We ran r2SCAN+rVV10 on atomic H adsorbed on fluorinated rutile TiO2(110), with 5.2 terminal F and 5.2 bridging F per nm² (coverage 0.87 per nm²) (remark: a self-trapped state could be lower; the gap nearly closes, so it's sensitive to the cell and method; the surface is metastable, as it has a lower form) and found that its shortest H_ads–F_surf bond distance is 1.01 angstrom.